First-principles data

Te on P's site next to interstitial H in zinc-blende GaP (space group F-43m) (charge +1, spin 1/2, about Cs symmetry, nucleus: P with 4 Ga at 2.36 Å, 2.36 Å from the atom with the most spin) was studied in HSE06 (remark: this charge is never the stable one; the isotropic part lacks core polarization), where its isotropic hfcc a(³¹P) equals 68.9 MHz and its ³¹P anisotropic hyperfine coupling constant b (A∥ = a + 2b) equals 11.4 MHz.